Calculated properties

Li2ZrP2 in P-3m1
functional: DFT (r2SCAN)
net magnetization: 0.00 μB per atom

UHfZr2C4 in R3m
functional: DFT (r2SCAN)
net magnetization: 0.00 μB per atom

K2NaBP2 in C2/m
functional: hybrid DFT (HSE06)
net magnetization: 0.00 μB per atom

ZrGeO4 in I4_1/a
functional: DFT (r2SCAN)
net magnetization: 0.00 μB per atom

NaSrLaF6 in P3
functional: DFT (r2SCAN)
net magnetization: 0.00 μB per atom

Fe8Rh in I4/mmm
functional: DFT (r2SCAN)
net magnetization: 2.53 μB per atom

Li3AgS2 in Ibam
functional: hybrid DFT (HSE06)
net magnetization: 0.00 μB per atom

Sc3MgAu4 in R-3m
functional: r2SCAN+rVV10
net magnetization: 0.00 μB per atom

MgSb2Te4 in R-3m
functional: r2SCAN+rVV10
net magnetization: 0.00 μB per atom

SrCaZn3 in Cmcm
functional: r2SCAN+rVV10
net magnetization: 0.00 μB per atom

Ba2Si5N8 in Pmn2_1
functional: r2SCAN+rVV10
net magnetization: 0.00 μB per atom

Ho2InTe in Fm-3m
functional: r2SCAN+rVV10
remark: 4f moments left out
net magnetization: 0.00 μB per atom